DFT results

compound, case, functional, remark, germanium 2p core-electron binding energy relative to its average inside the Ge with the defect absent [eV]
GeO2/Ge(001), Ge atom (bonded to 1 H at 1.62 Å and 3 Ge at 2.44 Å; bonded to the added H; 3.9 Å into the Ge from the interface) at interstitial H (charge -1; 5.0 Å into the Ge from the interface) in a stack, r2SCAN ΔSCF on HSE06 geometries, atoms' shifts narrowly missed their lab check; one small model of the interface, -0.43